Simulation summary

compound	case	functional	d(Si–Ge) at the TS (bond formed) [Å]	d(Cl–Si) at the TS (bond formed) [Å]	d(Si–Cl) at the TS (bond cleaved) [Å]	lower bound on ν‡ (imaginary mode, absolute value) [1/cm]
otherwise H-covered Ge(001)-2×1	reaction SiH2Cl2(g) → SiH2Cl* + Cl* (dissociative adsorption; SiH2Cl goes to the Ge atom and Cl to the Si atom) at the two atoms of one dimer (bare Ge and bare Si), 2.56 nm² cell	r2SCAN+rVV10	2.88	2.35	2.21	62